Simulation summary

tetragonal NiMgBN in No. 129 by r2SCAN meta-GGA -> energy of formation -0.7 eV per atom
tetragonal ZnCuSi₄O₁₀ in No. 130 by r2SCAN+U -> energy of formation -2.6 eV per atom
monoclinic Ga₂SbTe₄Cl₇ in No. 14 by r2SCAN+rVV10 -> energy of formation -0.9 eV per atom
hexagonal lanthanum palladium silicide (LaPdSi) in No. 194 by r2SCAN meta-GGA -> energy of formation -1.0 eV per atom
tetragonal strontium chromium nickel phosphide (SrCrNiP₂) in No. 119 by r2SCAN meta-GGA -> energy of formation -0.9 eV per atom
SrCaPd5As2 in P4/mmm by r2SCAN meta-GGA -> energy of formation -0.8 eV per atom
triclinic calcium cobalt oxide (Ca₃Co₄O₉) in No. 1 by r2SCAN+U -> energy of formation -1.9 eV per atom
NbNi15Si4 in P4/mmm by r2SCAN meta-GGA -> energy of formation -0.4 eV per atom